r²SCAN+rVV10 run on Zr3Sn2S8 (C2/m, monoclinic) finished: m* of holes at 3° from the normal to (001) = 0.32 m₀, effective hole mass along a direction 3° from the a axis = 0.55 m₀, hole effective mass along the b axis = 2.0 m₀
r²SCAN+rVV10 run on CeAg2HgCl8 (P2/m, monoclinic) finished: hole effective mass along the b axis = 1.1 m₀, hole eff. mass (14° from [101]) = 7.9 m₀, hole eff. mass (12° from [10−1]) = 18 m₀
r²SCAN+rVV10 run on C16H12BrNO (P-1, triclinic) finished: effective hole mass along a direction 15° from the a axis = 4.2 m₀, m* of holes at 5° from the normal to (001) = 9.2 m₀, effective hole mass along a direction 12 degrees from the crystallographic b axis = 20 m₀
r²SCAN+rVV10 run on C16H20CuN14 (P-1, triclinic) finished: hole mass 14° off the c-axis = 8.1 m₀, hole eff. mass (21° from [110]) = 38 m₀
r²SCAN+U+rVV10 run on CsCoBr3 (C2/m, monoclinic) finished: hole eff. mass (24° from [101]) = 1.7 m₀, hole effective mass along the b axis = 5.8 m₀, hole eff. mass (14° from [10−1]) = 15 m₀
DFT-r2SCAN run on CuMg2TeO6 (P1) finished: hole eff. mass (25° from [1−11]) = 7.0 m₀, effective hole mass along a direction 4° from the a axis = 18 m₀, hole eff. mass (16° from [1−1−1]) = 36 m₀
r²SCAN+rVV10 run on RbGdBeTe3 (Cmcm, orthorhombic) finished: a-axis hole mass mh,a = 0.20 m₀, hole effective mass along the b axis = 2.4 m₀, mh* (∥ c) = 3.0 m₀
DFT-r2SCAN run on Cs2PtC2 (P-3m1, trigonal) finished: m* of holes parallel to the (001) plane = 19 m₀, mh* (∥ c) = 0.16 m₀
r²SCAN+rVV10 run on C3H14FInN2O6P2 (P-1, triclinic) finished: effective hole mass along a direction 5° from the a axis = 6.7 m₀, hole eff. mass (13° from [011]) = 38 m₀
DFT-r2SCAN run on LaPmO2Cl2 (P4mm) finished: m* of holes parallel to the (001) plane = 1.8 m₀, mh* (∥ c) = 4.1 m₀
DFT-r2SCAN run on La2ZnTi2O8 (P-4m2, tetragonal) finished: m* of holes parallel to the (001) plane = 1.5 m₀
DFT-r2SCAN run on Y2PaMoO8 (Cmmm, orthorhombic) finished: mh* (∥ c) = 1.6 m₀, hole effective mass along the b axis = 7.5 m₀
DFT-r2SCAN run on Sr2RhRuO8 (P1, triclinic) finished: effective hole mass along a direction 5 degrees from the crystallographic b axis = 11 m₀
r²SCAN+rVV10 run on Ag2CuCl2F (Cmc21, orthorhombic) finished: mh* (∥ c) = 6.4 m₀, hole effective mass along the b axis = 7.5 m₀, a-axis hole mass mh,a = 18 m₀
r²SCAN+rVV10 run on Ca8AsP3Br4 (R-3m) finished: m* of holes parallel to the (001) plane = 1.6 m₀, mh* (∥ c) = 3.5 m₀
DFT-r2SCAN run on La2MgSnO6 (R-3) finished: m* of holes parallel to the (001) plane = 2.7 m₀, mh* (∥ c) = 1.4 m₀